Computed values

## rock-salt KF
r2SCAN, Reuss's bound at 300 K results
Reuss bulk modulus at 300 K by r2SCAN: 30.8 GPa
measured: bulk modulus 30.22 GPa (rocksalt, 298 K, isothermal, from compiled elastic constants)

## Zr₁₃Hg₆N₈ in P3̄m1
r2SCAN, Reuss's bound at 300 K results
Reuss bulk modulus at 300 K by r2SCAN: 143.7 GPa

## Cs₂HgSnS₄ in P2₁/c
r2SCAN+rVV10, Reuss's bound at 300 K results
Reuss bulk modulus at 300 K by r2SCAN: 12.4 GPa

## TiGeO₄ in P2/c
r2SCAN, Reuss's bound at 300 K results
Reuss bulk modulus at 300 K by r2SCAN: 238.7 GPa

## MnTi₂N₃ in P3̄m1
r2SCAN, Reuss's bound at 300 K results
Reuss bulk modulus at 300 K by r2SCAN: 223.0 GPa